Formula, Symmetry, Case, Theory, Temperature of the first symmetry change of the time-averaged structure in molecular dynamics with a DFT-corrected potential [K]
Ag3 Br3 Cs2 Te1, "P21, #4", temperature: 800, "PET-MAD corrected by r2SCAN+rVV10, by heating in classical dynamics", 325